First-principles data

Task: estimate the r²SCAN+rVV10 result for the (010) surface of Zn$_3$TeSe$_2$ (space group Imm2).
Answer: E$_{surf}$ 0.49 J/m²

Q: What does G0W0@r²SCAN give for HfW$_2$O$_8$ (hafnium tungstate) (space group C2/c)?
A: The computed minimum direct gap minus fundamental gap from G0W0, excluding exciton binding is 0.02 eV.

Q: What does DFT (LDA) give for TaGe (space group P2$_1$3)?
A: The ΔH$_f$ is -0.37 eV atom⁻¹.

Task: estimate the DFT-r2SCAN result for LaCaN (space group P4/nmm) (remark: the magnetic order is undecided).
Answer: magnetization M 0.12 μB per atom

Q: What does DFT-r2SCAN give for the (112) surface of In5PdDy (space group #123) (remark: on (112), nearest to Dy and In)?
A: The dissociation barrier of adsorbed H$_2$S (r2SCAN) is 0.37 eV and the H$_2$S dissociation TS energy (r2SCAN) is -0.298 eV.

Task: estimate the DFT-r2SCAN result for Zr$_2$HfN$_2$ (space group Immm).
Answer: bulk modulus B$_0$ 201 GPa

Q: What does BEEF-vdW, on RPBE's structures give for the (111) surface of GaMnGe (space group P4/nmm)?
A: The O adsorption energy (BEEF-vdW) is -0.64 eV, the N adsorption energy (BEEF-vdW) is -0.05 eV and the BEEF-vdW adsorption energy of N relative to that of O is 0.59 eV.

Q: What does DFT-r2SCAN give for MnAl7Ru8O32 (space group P-1)?
A: The mass density is 5.52 g/cm^3, the decomposition energy (negative if stable) is 8 meV per atom and the cohesive energy is 5.47 eV atom⁻¹.